Computed values

Calculations on the reaction Ru(dmpd)2 → Ru(dmpd)* + dmpd* (Ru(dmpd)2 = bis(2,4-dimethylpentadienyl)ruthenium) on amorphous HfO2 with 6.7 OH per nm² (1.19 nm² cell, gas at 10 Pa) with transition-state theory on rev-vdW-DF2//r2SCAN+rVV10 (remark: this method missed its lab check on sticking probabilities; a lower path may exist; crowded by its periodic images; one patch of a glass that a learned potential made; other bonds change too; the product can fall back, so it assumes a further step that takes 1 s; the saddle may be that of another motion; with estimated vibrations) yield a log10 of the net rate per site in s⁻¹ at 150 °C, for this reaction in the absence of competing ones of -32.6, a log10 of the net rate per site in s⁻¹ at 250 °C, for this reaction in the absence of competing ones of -29.1, a log10 of the net rate per site in s⁻¹ at 350 °C, for this reaction in the absence of competing ones of -26.8 and a log10 of the net rate per site in s⁻¹ at 450 °C, for this reaction in the absence of competing ones of -25.1.

Calculations on a shorted capacitor of polar (Pca21) Hf0.5Zr0.5O2 (001) between Mo(110) electrodes (8 cation planes thick, ordered alloy, bcc Mo strained to fit the film, single domain, polarization counted from cubic fluorite, with Si in place of all the outermost cations at its top interface) with RPBE on r2SCAN+rVV10 geometries (remark: not checked against measurements; an interface reacted; such voltages were far off in lab checks, mostly with the wrong sign) yield a top-minus-bottom electron barrier asymmetry at D = 0, expressed as a voltage of -0.31 V.

Calculations on the gas-phase reaction RhHF2 → RhF + HF with ωB97M(2)//PBE0-D3(BJ) (remark: not checked against measurements) yield a ΔH‡ (298 K), one step of 80.4 kJ/mol.

With harmonic transition-state theory on r2SCAN+rVV10//rev-vdW-DF2, we obtain for the reaction Mo(CH3)Cl3* → MoCl3* + CH3* on Mo(110) (remark: the same calculation in rev-vdW-DF2 missed its lab check on barriers; further bonds break past the saddle) a log10 of the reverse rate constant in s⁻¹ at 300 °C, per site at unit coverages of 13.1.

Calculations on the reaction O-H* + HfCp2Me2 → O-Hf(C5H5)Me2* + CpH (HfCp2Me2 = bis(cyclopentadienyl)dimethylhafnium) on amorphous SiO2 with 4.1 OH per nm² (1.45 nm² cell) with ωB97M-V//r2SCAN+rVV10 (remark: r2SCAN+rVV10 missed its lab check on barriers; one patch of a glass that a learned potential made; the saddle may be that of another motion; the slab has a lower form) yield an activation energy Ea referenced to the adsorbed state of 1.75 eV and an apparent activation energy relative to the separated reactants of 0.45 eV.

With optB88-vdW//rev-vdW-DF2, we obtain for NO adlayer on the Ru(0001) surface (slab area 1.02 × 10⁻¹⁴ cm² per cell) an average adsorption energy per adsorbate at a coverage of 15.7 nm⁻² (negative if bound) of -2.29 eV.

With r2SCAN meta-GGA, we obtain for an In atom (bonded to 5 O and 1 H; to 6 O without the defect; 1.92 Å from the defect) at an O vacancy holding two H (charge 0; as two H on metals; the missing O was bonded to 4 In; nearest metals In at 2.1 Å, In at 2.3 Å, In at 2.3 Å, In at 2.5 Å and Zn at 3.5 Å) in amorphous InGaZnO4 of low density (5.53 g/cm³) (remark: such values missed their lab check, which had only other elements; a learned potential made the glass; the structure isn't a minimum in HSE06) a quadrupole coupling constant C_Q of ¹¹⁵In of 143 MHz and an EFG asymmetry parameter η of 0.37.

Calculations on Al on Si's site next to interstitial Cr in diamond cubic Si [Fd-3m] (charge 0, spin 5/2, about C3v symmetry, nucleus: Si with 4 Si at 2.32 to 2.41 Å and 1 Cr at 2.50 Å, 2.5 Å from the atom with the most spin, mean of 3 alike) with r2SCAN on HSE06 geometries yield a spin-up minus spin-down electron count in the atom's Voronoi cell of 0.097 electrons.

Calculations on Sn on the Al site (SnAl) in wurtzite AlN [P63mc] (total magnetic moment 0 μB for q = +1 and 1 μB for q = 0) with HISS (remark: one charge is never the lowest (negative U)) yield a configuration-coordinate difference ΔQ between the q = +1 and q = 0 equilibrium geometries of 2.52 amu^½ Å and a largest atom displacement on changing charge state, +1/0 of 0.18 Å.

With ωB97M-V/SMD//B3LYP-D4, we obtain for the aqueous cleavage of the Si-O bond of Si(OSi(OH)3)(OH)2-OSi(OH)3 (a cluster model of SiO2) by HF with H3O⁺ (3 additional explicit water molecules, 1 M preassociated etchant, associative pathway) (remark: this method missed its lab check; in ωB97M-V/SMD it lies below a neighboring minimum, so is no barrier from that side) a ΔG‡(TS2, H transfer) measured from the separated reactants at 25 °C of 40.0 kJ/mol and a relative Gibbs energy of the third transition state (hydrogen transfer, 25 °C, separated reactants = 0) of 36.5 kJ/mol.

With a collision-limit estimate on r2SCAN-D4//PBE0-D3(BJ), we obtain for the gas-phase reaction AlMeCl2(C2H4) → AlMeCl2 + C2H4 (remark: not checked against measurements) a log10 of an upper bound on the high-pressure rate constant in s⁻¹ at 200 °C of 12.0 and a log10 of an upper bound on the high-pressure rate constant in s⁻¹ at 300 °C of 12.8.

With PBE0-D3(BJ), we obtain for the gas-phase reaction SiBrCl3 → SiCl3 + Br a reaction enthalpy ΔrH at T = 298 K of 371.3 kJ/mol and a reaction entropy change, ΔSr, at 298 K and 1 bar of 140 J/(mol K).

With ωB97M-V/SMD//B3LYP-D4, we obtain for the aqueous cleavage of the Ge-O bond of Ge(OH)3-OGe(OH)3 (a cluster model of GeO2) by OH⁻ (3 further explicit waters, etchant at 1 mol/L, associative path) (remark: this method missed its lab check) a contribution of the gas-phase electronic energy to Δ‡G at T = 25 °C of 25.7 kJ/mol, a continuum solvation contribution to ΔG‡ at 25 °C of 2.8 kJ/mol, a ZPE correction to the activation free energy at 25 °C of 3.5 kJ/mol, a finite-temperature enthalpy correction to the Gibbs free energy barrier (without ZPVE) at 25 °C of -4.7 kJ/mol and an entropy term (-TΔS) of the free energy barrier at 25 °C of 12.0 kJ/mol.

With HSE06 hybrid DFT, we obtain for the molybdenum boride Mo3B2 [P4/mbm] (cell and coordinates from the r²SCAN meta-GGA) a product of bulk resistivity and electron mean free path for current along a, with constant mean free path of 8.34 ×10⁻¹⁶ Ω m², a resistivity–mean free path product for transport along c, constant-λ approximation of 10.1 ×10⁻¹⁶ Ω m² and a resistivity × mean free path (constant MFP, based on direction-averaged conductivity) of 8.85 ×10⁻¹⁶ Ω m².

With a collision-limit estimate on ωB97M(2)//PBE0-D3(BJ), we obtain for the gas-phase reaction Zr(NMe2)3(OSiH3) → Zr(NMe2)3 + OSiH3 (remark: not checked against measurements) a log10 of an upper bound on the high-pressure rate constant in s⁻¹ at 200 °C of -44.4, a log10 of an upper bound on the high-pressure rate constant in s⁻¹ at 300 °C of -33.4 and a log10 of an upper bound on the high-pressure rate constant in s⁻¹ at 400 °C of -25.6.

With optB88-vdW//r2SCAN+rVV10, we obtain for (cyclopentadienyl)tris(dimethylamido)hafnium adsorbed on a full inhibitor layer of 1-octanethiol (bound by OctSH → C8H17S* + ½ H2; 6.1 per nm²), less one molecule per cell, on bare Cu(111) (1.48 nm² cell) (remark: not checked against measurements) a molecular adsorption energy (negative if bound) of -0.81 eV.

With r2SCAN+rVV10, we obtain for (Ca, Zr)-codoped AlN in the rocksalt structure (16.7% and 16.7% of cation sites, respectively) (zero stress, one Al32Ca8Zr8N48 special quasirandom structure (SQS)) a mean Al charge state from Bader partitioning, positive for electron loss of 2.50 e, a mean Zr charge state from Bader partitioning, positive for electron loss of 2.35 e, a mean Ca charge state from Bader partitioning, positive for electron loss of 1.41 e and a mean N charge state from Bader partitioning, positive for electron loss of -2.29 e.

With RPBE//rev-vdW-DF2, we obtain for the elementary step cyclo[CCH(O)CH2CH2CCHCH2CH]* + O* -> cyclo[CCH(O)CH2CH2CCHCHCH]* + OH* on the Rh(111) surface (remark: not checked against measurements) a reaction energy E_rxn, non-interacting separate adsorbates of -0.25 eV.

With r2SCAN+rVV10, we obtain for an antiparallel bilayer of PtSe2 on GaSe with its upper layer shifted 5/6 of the cell's long diagonal from AbbA AcB stacking (sites lettered from the bottom, anions in capitals, strained to a common lattice, AbbA BaC is at 1/3) (remark: not checked against measurements) an E_rel (reference stacking: AbbA BaC) of 48.66 meV per unit cell, a distance from the top atomic plane of the lower layer to the bottom atomic plane of the upper layer of 3.596 Å and a Δφ (electrostatic potential in vacuum, above minus below) of -109.6 mV.

With rev-vdW-DF2//r2SCAN+rVV10, we obtain for the etch step *GaCl + *N + HF(g) + H2O(g) → *GaCl-F + *N-H + H2O(g) (HF splitting its H-F bond over GaCl and N, with H2O as the proton's relay) on GaN(0001), with three Cl for every four top Ga atoms (initial first coordination shell of one N: four Ga neighbors at 1.93, 1.94, 1.95, 1.98 Å, in-plane cell area 1.05 nm²) (remark: not checked against measurements; other bonds change too; the polar slab has an unscreened field; the product isn't quite the equation's) a ΔE (separated reactants → separated products) of 0.66 eV, a reaction energy from the separated reactants to the adsorbed products, before desorption of 0.04 eV and a desorption energy of the product molecule of 0.61 eV.

Calculations on an As vacancy (VAs) in zincblende GaAs (total magnetic moment 0 μB for q = +1 and 1 μB for q = 0) with HISS (remark: one charge is never the lowest (negative U); such values missed their lab check) yield a luminescence band width at 0 K for capture of a hole by the defect with charge 0 of 0.16 eV.

With r2SCAN+rVV10, we obtain for an interstitial W atom inside a free-standing 2H-WS2 monolayer at −2% biaxial strain (remark: the same atoms are lower as another defect; not checked against measurements) a binding energy of the free neutral atom to the sheet (positive if bound) of 1.94 eV.

Calculations on the gas-phase dissociation 1-C4F8⁺ → CF3CF2CFCF⁺ (rearranged) + F (parent molecule: octafluoro-1-butene) with ωB97M-V//ωB97X-D3(BJ) (remark: not checked against measurements) yield a dissociation energy at 0 K of 2.67 eV.

Calculations on the oxidation of the Ge–Si bond in the SiGe cluster model Ge(SiH3)(OH)2-SiH3 by H2O2 in aqueous solution (1 further explicit water, etchant at 1 mol/L, multistep oxidation) with ωB97M-V/C-PCM//B3LYP-D4 (remark: this method missed its lab check) yield a ΔG of the product complex vs. separated reactants (25 °C) of -444.8 kJ/mol.